Computed values

Li2GeMoO6 (space group R-3), +1.5% shear strain between [11-20] and [1-100]
functional: GGA-PBEsol
lowest optical-branch frequency at the BZ center (negative for an imaginary mode): 110.0 1/cm
average high-frequency dielectric constant: 6.181
polarization-averaged long-wavelength refractive index: 2.486